Computed values

Ir(111) under 3% of biaxial tension was studied in r2SCAN+rVV10 (remark: the program warned about an electronic state), where its d-band centre of top-layer Ir relative to the Fermi level equals -2.11 eV.